Calculated properties

(010)-oriented CdNiPt2 surface (C2/m, No. 12), 6.9-Å-thick slab by DFT (PBE) -> density of electronic states g(E) within roughly 0.2 eV on either side of the Fermi level 1.391 states/eV per atom